crystal	space group	functional	remark	formation energy [eV/atom]	expt.
Li₂H₂OS	Pm	DFT (PBE)	-	-1.1	-
Cs2Cd3P2Se	P6/mmm	PET-OMat-S+D3(BJ) (machine-learned potential)	-	0.2	-
Na₅FBr₄	I4/mmm	DFT (PBEsol)	-	-1.8	-
Cs₂Ga₂SO₃	R3̄m	DFT-LDA	-	-1.7	-
Mo₂CoNi	Pmmm	PET-OMat-S (machine-learned potential)	-	0.0	-
CdHgSSe	P3m1	DFT (PBEsol)	-	-0.4	-
V₂OTeI₂	Pmm2	DFT (PBEsol)	doubtful: it includes the strain energy of another functional's geometry	-0.9	-
ScZnGaO₄	R3m	MACE-MPA-0 (machine-learned potential)	-	-2.3	-
Sn₃Ge₃P₅N₃	P6̄	r2SCAN meta-GGA	-	0.4	-
CuAu-ordered InGaSb₂	P4̄m2	DFT (PBE)	-	-0.1	-
Sc₄InBN₆	P3m1	r²SCAN+rVV10	-	-1.3	-
HfTi₂TaSi₄	Pmmm	DFT (PBE)	-	-0.4	-
RePBr	P6̄m2	rVV10	-	0.3	-
AgAuBi₂	Immm	DFT (PBE)	-	0.1	-
Y₃AlN₄	P4̄3m	PET-MAD-S 1.6 (machine-learned potential)	-	-1.6	-
Sn₃S₂Se	Immm	DFT (PBE)	doubtful: it includes the strain energy of another functional's geometry	-0.4	-
TiMoC	P3m1	optB88-vdW	doubtful: it includes the strain energy of another functional's geometry	-0.5	-
SnGeSe₂	Cm	DFT (PBEsol)	-	-0.3	-
Al₅P₂As₃	Cm	r²SCAN+D3(BJ)	doubtful: it includes the strain energy of another functional's geometry	-0.6	-
BaSrHf₂O₆	Fm3̄m	r2SCAN meta-GGA	doubtful: it includes the strain energy of another functional's geometry	-3.7	-
MoSnS3Se	P3m1	TPSS	doubtful: it includes the strain energy of another functional's geometry	-0.4	-
ZrTi3Si4	Pmmm	WC	-	-0.6	-
B2 MgTl	Pm-3m	PET-MAD-S 1.6 (machine-learned potential)	-	0.0	formation enthalpy = -12 kcal/mol (298 K)
CaCrB3O7	Cmme	PBE+U	-	-2.9	-